Task: estimate the r2SCAN result for tetragonal P42/nmc ZrO2 with Si and Ti substituting 3.12% and 3.12% of the cations, respectively (σ = 0, single SQS configuration, Zr30SiTiO64) (remark: the same calculation in r2SCAN+rVV10 missed its lab check; the polar phase is strongly distorted).
Answer: energy relative to the polar Pca21 phase -11.1 meV per formula unit

Task: estimate the LC-ωPBE-D3(BJ)/SMD//B3LYP-D4 result for the aqueous cleavage of the Si-O bond of Si(OH)3-OAs(OH)2 (a cluster model of arsenic-doped oxide) by two HF (1 M pre-complexed etchant, +3 explicit H2O, associative route) (remark: this method missed its lab check).
Answer: Gibbs energy barrier at 25 °C (largest rise from the reactants or any minimum reached first) 57.7 kJ/mol and log10 of the Eyring rate per bond in s⁻¹ (25 °C, 1 mol/L of preassociated etchant) 2.7